{"formula": "Si substituting for Ge at the NiGe(212)/Ge(001) interface", "case": "areal density 1.55 × 10¹⁴ cm⁻²", "xc": "r²SCAN", "remark": "the contact is strongly strained; an idealized interface; this method failed its lab check", "segregation energy from bulk Ge [eV]": -0.41, "E(solute at interface) − E(solute in bulk NiGe) [eV]": -0.07, "dopant energy difference (NiGe interior minus Ge interior) [eV]": -0.34}
{"formula": "Sn substituting for Si at the type-A NiSi2(111)/Si(111) interface", "case": "areal density 0.49 × 10¹⁴ cm⁻²", "xc": "r²SCAN", "remark": "an idealized interface; this method failed its lab check", "segregation energy from bulk Si [eV]": -0.06, "E(solute at interface) − E(solute in bulk NiSi2) [eV]": -0.68, "change in the conduction-band Schottky barrier with dopant segregation (doped − undoped) [eV]": -0.02}
{"formula": "S substituting for Si at the TiSi(001)/Si(111) interface", "case": "areal density 0.49 × 10¹⁴ cm⁻²", "xc": "r²SCAN", "remark": "the contact is strongly strained; an idealized interface; this method failed its lab check", "segregation energy from bulk Si [eV]": -2.59, "E(solute at interface) − E(solute in bulk TiSi) [eV]": -1.12}
{"formula": "As in place of Si at the interface of CoSi2(001) on Si(001), sevenfold", "case": "1.69×10¹⁴ per cm²", "xc": "HSE", "remark": "the contact is strongly strained; the reference site may not be converged; an idealized interface; the same calculation in r2SCAN failed its lab check", "segregation energy from bulk Si [eV]": -0.68, "E(solute at interface) − E(solute in bulk CoSi2) [eV]": -0.66, "dopant energy difference (CoSi2 interior minus Si interior) [eV]": -0.02}
{"formula": "Al in place of Si at the interface of SiO2 on Si(111), abrupt model", "case": "1.95×10¹⁴ per cm²", "xc": "HSE", "remark": "a nearly equal site gives another shift; this method puts another site lower; a lone dopant may differ; an idealized interface; this method failed its lab check", "segregation energy from bulk Si [eV]": -0.64}
{"formula": "Si(001)/NiSi(001) heterointerface with Te atoms occupying Si sites", "case": "areal density 1.12 × 10¹⁴ cm⁻²", "xc": "r²SCAN", "remark": "a nearly equal site gives another shift; the contact is strongly strained; the reference site may not be converged; an idealized interface; this method failed its lab check", "segregation energy from bulk Si [eV]": -2.27, "E(solute at interface) − E(solute in bulk NiSi) [eV]": -2.26, "dopant energy difference (NiSi interior minus Si interior) [eV]": -0.01}
{"formula": "copper interstitial at the interface between In0.5Al0.5As and the InP(001) substrate", "case": "areal density 0.72 × 10¹⁴ cm⁻²", "xc": "r²SCAN", "E(solute at interface) − E(solute in bulk InP) [eV]": 0.00, "E(solute at interface) − E(solute in bulk In0.5Al0.5As) [eV]": -0.01}
{"formula": "O_As at the Al0.25Ga0.75As/GaAs(001) interface", "case": "areal density 0.78 × 10¹⁴ cm⁻²", "xc": "r²SCAN", "E(solute at interface) − E(solute in bulk GaAs) [eV]": -0.51, "E(solute at interface) − E(solute in bulk Al0.25Ga0.75As) [eV]": -0.01}
{"formula": "Ge in place of Si at the interface of CoSi2(001) on Si(001), with half a plane of Co", "case": "0.84×10¹⁴ per cm²", "xc": "r²SCAN", "remark": "the contact is strongly strained; an idealized interface; this method failed its lab check", "segregation energy from bulk Si [eV]": -0.02, "E(solute at interface) − E(solute in bulk CoSi2) [eV]": -0.69}
{"formula": "Zn impurity on the Ga site at the Pt(311)/GaN(10-10) interface", "case": "areal density 2.02 × 10¹⁴ cm⁻²", "xc": "r²SCAN", "remark": "the reference site may not be converged; an idealized interface; this method failed its lab check on Si and Ge", "E(solute at interface) − E(solute in bulk GaN) [eV]": -1.22}
{"formula": "C54-TiSi2(311) contact on Si(111) with Sc_Ti at the interface", "case": "areal density 1.3 × 10¹⁴ cm⁻²", "xc": "HSE", "remark": "the contact is strongly strained; an idealized interface; the same calculation in r2SCAN failed its lab check", "segregation energy E_seg referenced to C54-TiSi2 bulk (negative = favors interface) [eV]": -0.63}
{"formula": "N substituting for Si at the MoSi2(110)/Si(111) interface", "case": "areal density 1.95 × 10¹⁴ cm⁻²", "xc": "r²SCAN", "remark": "another sort of site lies lower; the contact is strongly strained; an idealized interface; this method failed its lab check", "segregation energy from bulk Si [eV]": -1.59, "E(solute at interface) − E(solute in bulk MoSi2) [eV]": -3.32, "dopant energy difference (MoSi2 interior minus Si interior) [eV]": 1.73}
{"formula": "interstitial chlorine segregated at the TiN(001)/Si(001) interface", "case": "areal density 1.35 × 10¹⁴ cm⁻²", "xc": "r²SCAN", "remark": "the contact is strongly strained; a lone dopant may differ; an idealized interface; this method failed its lab check", "segregation energy from bulk Si [eV]": -3.40, "E(solute at interface) − E(solute in bulk TiN) [eV]": -10.39, "dopant energy difference (TiN interior minus Si interior) [eV]": 6.99}
{"formula": "C-for-Si substitution at the TiSi2(010)/Si(001) interface, TiSi2 in the C54 phase", "case": "areal density 0.67 × 10¹⁴ cm⁻²", "xc": "r²SCAN", "remark": "another sort of site lies lower; the contact is strongly strained; an idealized interface; this method failed its lab check", "segregation energy from bulk Si [eV]": -0.99, "segregation energy E_seg referenced to C54-TiSi2 bulk (negative = favors interface) [eV]": -2.81}
{"formula": "copper interstitial at the interface between Al0.25Ga0.75As and the GaAs(001) substrate", "case": "areal density 0.78 × 10¹⁴ cm⁻²", "xc": "r²SCAN", "E(solute at interface) − E(solute in bulk GaAs) [eV]": -0.08, "E(solute at interface) − E(solute in bulk Al0.25Ga0.75As) [eV]": 0.00}
{"formula": "C49-TiSi2(010)/Si0.5Ge0.5(001) contact with Ru replacing Ti at the interface", "case": "areal density 0.81 × 10¹⁴ cm⁻²", "xc": "r²SCAN", "remark": "an idealized interface; this method failed its lab check", "ΔE_seg from C49-TiSi2 [eV]": -1.79, "change in the conduction-band Schottky barrier with dopant segregation (doped − undoped) [eV]": 0.02}
{"formula": "Si(001)/TiN(001) heterointerface with Se atoms occupying Si sites", "case": "areal density 1.35 × 10¹⁴ cm⁻²", "xc": "r²SCAN", "remark": "a lone dopant may differ; an idealized interface; this method failed its lab check", "segregation energy from bulk Si [eV]": -2.98, "change in the conduction-band Schottky barrier with dopant segregation (doped − undoped) [eV]": 0.04}
{"formula": "Al in place of Si at the interface of NiSi2(111) on Si(111), type A", "case": "0.49×10¹⁴ per cm²", "xc": "r²SCAN", "remark": "an idealized interface; this method failed its lab check", "segregation energy from bulk Si [eV]": -1.55, "E(solute at interface) − E(solute in bulk NiSi2) [eV]": 0.40, "change in the conduction-band Schottky barrier with dopant segregation (doped − undoped) [eV]": 0.02}
{"formula": "aluminum contact on silicon, Al(001)/Si(001), with germanium replacing silicon at the interface", "case": "areal density 0.42 × 10¹⁴ cm⁻²", "xc": "r²SCAN", "remark": "the contact is strongly strained; an idealized interface; this method failed its lab check", "segregation energy from bulk Si [eV]": -0.19}
{"formula": "Al substituting for Ga at the Au(001)/GaAs(001) interface", "case": "areal density 1.56 × 10¹⁴ cm⁻²", "xc": "HSE", "remark": "an idealized interface; the same calculation in r2SCAN failed its lab check on Si and Ge", "E(solute at interface) − E(solute in bulk GaAs) [eV]": -0.12}
{"formula": "Sb substituting for Si at the type-A NiSi2(111)/Si(111) interface", "case": "areal density 0.49 × 10¹⁴ cm⁻²", "xc": "r²SCAN", "remark": "a nearly equal site gives another shift; an idealized interface; this method failed its lab check", "segregation energy from bulk Si [eV]": -0.36, "E(solute at interface) − E(solute in bulk NiSi2) [eV]": -1.30, "change in the conduction-band Schottky barrier with dopant segregation (doped − undoped) [eV]": -0.06}
{"formula": "interfacial Ge impurity occupying the Al, Ga or In site in the In0.5Al0.5P-on-In0.5Ga0.5P(001) heterostructure", "case": "areal density 1.55 × 10¹⁴ cm⁻²", "xc": "r²SCAN", "E(solute at interface) − E(solute in bulk In0.5Ga0.5P) [eV]": 0.01, "E(solute at interface) − E(solute in bulk In0.5Al0.5P) [eV]": -0.01, "energy of partitioning from In0.5Ga0.5P into In0.5Al0.5P [eV]": 0.02}
{"formula": "Y dopant on the interfacial Pt site of the PtSi(110)/Si(111) contact", "case": "areal density 0.65 × 10¹⁴ cm⁻²", "xc": "r²SCAN", "remark": "another sort of site lies lower; an idealized interface; this method failed its lab check", "E(solute at interface) − E(solute in bulk PtSi) [eV]": -1.93, "change in the conduction-band Schottky barrier with dopant segregation (doped − undoped) [eV]": -0.03}
{"formula": "Se_As at the AlAs/GaAs(001) interface", "case": "areal density 0.78 × 10¹⁴ cm⁻²", "xc": "r²SCAN", "E(solute at interface) − E(solute in bulk GaAs) [eV]": -0.07, "E(solute at interface) − E(solute in bulk AlAs) [eV]": 0.04}
{"formula": "Sc dopant on the interfacial Ni site of the NiSi(010)/Si(001) contact", "case": "areal density 1.69 × 10¹⁴ cm⁻²", "xc": "HSE", "remark": "another sort of site lies lower; a lone dopant may differ; an idealized interface; the same calculation in r2SCAN failed its lab check", "E(solute at interface) − E(solute in bulk NiSi) [eV]": -1.76, "change in the conduction-band Schottky barrier with dopant segregation (doped − undoped) [eV]": -0.19}
{"formula": "Be in place of Al or Ga at the interface of Al0.5Ga0.5As on GaAs(001)", "case": "1.56×10¹⁴ per cm²", "xc": "HSE", "E(solute at interface) − E(solute in bulk GaAs) [eV]": 0.03, "E(solute at interface) − E(solute in bulk Al0.5Ga0.5As) [eV]": -0.15, "energy of partitioning from GaAs into Al0.5Ga0.5As [eV]": 0.18}
{"formula": "interstitial H at the Si0.5Ge0.5/Si(111) interface", "case": "areal density 0.65 × 10¹⁴ cm⁻²", "xc": "r²SCAN", "remark": "the alloy is an ordered stand-in", "segregation energy from bulk Si [eV]": 0.00, "E(solute at interface) − E(solute in bulk Si0.5Ge0.5) [eV]": -0.01}
{"formula": "substitutional Ge at the SiO2/Si(001) interface, Si site, dimer model", "case": "areal density 1.69 × 10¹⁴ cm⁻²", "xc": "HSE", "remark": "an idealized interface; this method failed its lab check", "segregation energy from bulk Si [eV]": -0.06, "dopant-induced potential step at the SiO2/Si interface (positive when SiO2 bands rise relative to Si) [eV]": -0.04}
{"formula": "N-for-Si substitution at the TiSi2(111)/Si(001) interface, TiSi2 in the C54 phase", "case": "areal density 1.12 × 10¹⁴ cm⁻²", "xc": "HSE", "remark": "another sort of site lies lower; the reference site may not be converged; an idealized interface; the same calculation in r2SCAN failed its lab check", "segregation energy E_seg referenced to C54-TiSi2 bulk (negative = favors interface) [eV]": -3.27}
{"formula": "Si(001)/CoSi(001) heterointerface with In atoms occupying Si sites", "case": "areal density 0.67 × 10¹⁴ cm⁻²", "xc": "r²SCAN", "remark": "the contact is strongly strained; the reference site may not be converged; an idealized interface; this method failed its lab check", "segregation energy from bulk Si [eV]": -1.56, "E(solute at interface) − E(solute in bulk CoSi) [eV]": -3.12}
{"formula": "Sc in place of Al or Ga at the interface of Al0.5Ga0.5As on GaAs(001)", "case": "0.78×10¹⁴ per cm²", "xc": "r²SCAN", "E(solute at interface) − E(solute in bulk GaAs) [eV]": -0.10, "E(solute at interface) − E(solute in bulk Al0.5Ga0.5As) [eV]": 0.04, "shift in band alignment of Al0.5Ga0.5As with respect to GaAs [eV]": 0.01}
{"formula": "N_As at the AlAs/GaAs(001) interface", "case": "areal density 1.56 × 10¹⁴ cm⁻²", "xc": "r²SCAN", "E(solute at interface) − E(solute in bulk GaAs) [eV]": -1.22, "E(solute at interface) − E(solute in bulk AlAs) [eV]": -0.03, "energy of partitioning from GaAs into AlAs [eV]": -1.19, "shift in band alignment of AlAs with respect to GaAs [eV]": 0.02}